Crystal, Space group, Case, Functional, Remark, Result
"methylated amorphous SiO2 (a model of SiOCH), with 2.8 Si-CH3 and 1.4 OH per nm²", -, "full inhibitor layer of benzotriazole (bound by benzotriazole + OH* → C6H4N3* + H2O), 1.45 nm² cell, 0.7 molecules per nm²", r²SCAN+rVV10, another form might fill its gaps; one patch of a glass that a learned potential made; the full layer is unfavourable at 200 °C and 100 Pa; the slab may have a lower form; this layer may not form, "average nitrogen–silicon distance for the bonds that attach the adsorbate to the surface 1.77 Å; Bader charge of the largest adsorbed moiety of a molecule, averaged over the molecules -0.83 e; change in cell dipole moment relative to the uninhibited surface, positive with the positive end outward 0.05 e Å"
amorphous InGaZnO4, -, "Ga atom (neighbours O at 1.79, 1.83 and 1.88 Å; H at 1.64 Å; nearest metal Ga at 2.94 Å; 1.64 Å from the defect) at an O vacancy holding one H (charge -1; as H on metal; the missing O was bonded to 1 In, 2 Ga and 1 Zn; nearest metals Zn at 1.8 Å, Ga at 2.2 Å, Ga at 2.4 Å, In at 2.5 Å and Ga at 2.9 Å)", r2SCAN meta-GGA, "not checked against measurements; a learned potential made the glass; it may ionize in a larger cell; metals trap two of the electrons, and in HSE06 such forms are almost never as stable as charge +1; includes a lasting rearrangement of the glass; without the cell's charged background, about 0.2 eV higher per unit of positive charge; with the core hole its sign may differ", initial-state chemical shift of the Ga 1s binding energy from its mean in the defect-free film 0.22 eV; defect-induced initial-state shift in the Ga 1s binding energy of the same atom 0.07 eV
P21/c-HfO₂, -, "in-plane lattice fixed to the polar phase's (011) plane at 0% biaxial strain, most stable orientation of this phase", GGA-PBEsol, not checked against measurements, "average clamped static dielectric constant 23.7; static permittivity normal to the film (at fixed strain, with its long axis at about 45° to the film's normal, its twofold axis in the film's plane and the normal within its acute angle) 19.4; mean high-frequency relative permittivity 4.96; smallest principal component of the clamped static dielectric tensor 16.6; intermediate principal clamped static permittivity ε^S 25.0; maximum principal value of the clamped static dielectric tensor (constant strain) 29.7"
hexagonal Ru (elemental ruthenium), P6₃/mmc, "tungsten diffusion by exchange with a vacancy, occupying the Ru lattice site, associated with a missing Ru atom", r2SCAN meta-GGA, -, "Q_B(W, TS) from Bader charge analysis 0.91 e; magnetic moment of W at the transition state 0.0 Bohr magnetons; saddle-point relaxation volume 0.7 Å3; minimum W-Ru distance at the transition state 2.65 Å"